Computed values

1. CuAl2 (I4/mcm), interstitial S, under 1 bar of S2, if no compound forms: PBEsol on rescaled r2SCAN geometries (remark: not checked against measurements; beyond the dilute limit, so only a formal value) common logarithm of the equilibrium S-to-host atom ratio in solid solution at 100 °C -1.2